- RbGeBrI2 in Cm: DFT (PBEsol) shortest Rb nearest-neighbour distance 3.758 Å, maximum first-shell bond length around rubidium 4.170 Å